DFT results

When CaAu4Al8Si (P4mm) is calculated with r2SCAN, the wavelength at the reflectance minimum is 600 nm and the reflectance at the dip is 28 %.

We ran r2SCAN on TiVCo (Amm2) and found that its wavelength at the reflectance minimum is 460 nm and its reflectance at the dip is 57 %.

When HfPtCuGa (#216) is calculated with r2SCAN, the wavelength at the reflectance minimum is 410 nm and the reflectance at the dip is 40 %.

We ran r2SCAN on CaMg2In2 (I4/mmm) and found that its wavelength at the reflectance minimum is 490 nm and its reflectance at the dip is 49 %.

When CaYZn$_{2}$ (#225) is calculated with r2SCAN, the wavelength at the reflectance minimum is 630 nm and the reflectance at the dip is 44 %.

When Cu3MgFe4O12 (Im-3) is calculated with r2SCAN+U, the wavelength at the reflectance minimum is 550 nm and the reflectance at the dip is 25 %.

We ran r2SCAN on CaMgCu (#189) and found that its wavelength at the reflectance minimum is 400 nm and its reflectance at the dip is 54 %.

We ran r2SCAN on Hf$_{2}$MoNi (#123) and found that its wavelength at the reflectance minimum is 430 nm and its reflectance at the dip is 44 %.

We ran r2SCAN on AcPtH$_{2}$ (#166) and found that its wavelength at the reflectance minimum is 490 nm and its reflectance at the dip is 7 %.

We ran r2SCAN+rVV10 on CsTlAgCl$_{4}$ (#63) and found that its wavelength at the reflectance minimum is 560 nm and its reflectance at the dip is 4 %.

When NiV$_{2}$Se$_{6}$ (#12) is calculated with r2SCAN+rVV10, the wavelength at the reflectance minimum is 570 nm and the reflectance at the dip is 40 %.

When MgTi$_{6}$S$_{12}$ (#12) is calculated with r2SCAN, the wavelength at the reflectance minimum is 410 nm and the reflectance at the dip is 22 %.

When Ta$_{2}$Co$_{2}$Zn (#127) is calculated with r2SCAN, the wavelength at the reflectance minimum is 670 nm and the reflectance at the dip is 51 %.

We ran r2SCAN on BaMgRh (P4/nmm) and found that its wavelength at the reflectance minimum is 410 nm and its reflectance at the dip is 49 %.

We ran r2SCAN on ScIr$_{2}$B$_{2}$ (#139) and found that its wavelength at the reflectance minimum is 520 nm and its reflectance at the dip is 43 %.

When Ti$_{3}$IrN (#221) is calculated with r2SCAN, the wavelength at the reflectance minimum is 480 nm and the reflectance at the dip is 45 %.